Simulation summary

[HSE] Rb4OBr2 (I4/mmm): theoretical smallest direct gap = 1.734 eV
[evGW0@r2SCAN] SrCaAg4Ge2S8 (P222): theoretical E_g = 1.39 eV
[SevenNet-0 (machine-learned potential)] BaPd2Ga (R-3m): ΔH_f = -0.71 eV/atom
[GGA-PBEsol] Nb5Mo4Al (P4/mmm): density of states within about 0.2 eV of the Fermi energy = 0.569 states/eV per atom
[r²SCAN] Pt2PdSi4(10-11) surface (R-3m), 9.9 Å film: surface formation energy = 1.09 J/m²
[BEEF-vdW] PtZn3 (C2/m), neutral Zn vacancy (site 2 of 3), 32-atom cell, Pt-rich (remark: doubtful: it includes the strain energy of another functional's geometry): formation energy E_f = -0.02 eV
[r²SCAN] In2Al4PSb5 (P1), neutral antimony vacancy (site 1 of 5), 24-atom cell, from the pure elements: formation energy E_f = 3.38 eV
[GGA-PBEsol] TiCo2P2 (P-3m1), substitutional iron on the cobalt site, 25% Fe: density of states within about 0.4 eV of the Fermi energy = 0.784 states/eV per atom
[HSE] Y6Se2S3 (P-1), neutral selenium on the yttrium site (next to 3 S and 3 Se), 33-atom cell: density of states within about 0.4 eV of the Fermi energy = 0.477 states/eV per atom
[GGA-PBEsol] EuAl2Ge2 (P-3m1), neutral Al-on-Eu antisite, 30-atom cell: density of states within about 0.4 eV of the Fermi energy = 1.211 states/eV per atom, spin polarisation in the vicinity of the Fermi level = 85.23 %, total spin magnetic moment of the cell = 34.3 Bohr magnetons, largest atomic spin magnetic moment = 6.760 Bohr magnetons
[r²SCAN] PdAu3In3Sn3 (P3m1), neutral Au-on-In antisite (next to 4 Au, 3 In and 3 Sn), 30-atom cell: density of states within about 0.4 eV of the Fermi energy = 0.322 states/eV per atom
[r2SCAN+D3(BJ)+SOC] Mg6Ga2N(111) surface (Fm-3m), 19.8 Å film: work function = 3.90 eV
[PBE0] 2H-BaNiO3, substitutional antimony on the nickel site, 1 in 12: total spin magnetic moment of the cell = 1 Bohr magnetons, largest atomic spin magnetic moment = 0.689 Bohr magnetons
[HSE] Al4P2AsSb (Amm2), substitutional selenium on the arsenic site, 1 in 6: theoretical largest eigenvalue gap in the neighborhood of the Fermi level = 0.850 eV, theoretical energy of the lowest unoccupied state relative to the highest occupied state = 0.000 eV
[GGA-PBEsol] CoRuNi2Si2 (Pmn21): density of states within about 0.4 eV of the Fermi energy = 0.796 states/eV per atom, spin polarisation in the vicinity of the Fermi level = -12.50 %, polycrystalline shear modulus in the Voigt-Reuss-Hill approximation = 81.39 GPa, polycrystalline Young's modulus (Hill) = 218.1 GPa, maximum zone-centre vibrational frequency of the computational cell = 420.8 1/cm, largest atomic spin magnetic moment = 0.487 Bohr magnetons
[HSE] CsErS2 (R-3m): largest atomic spin magnetic moment = 2.905 Bohr magnetons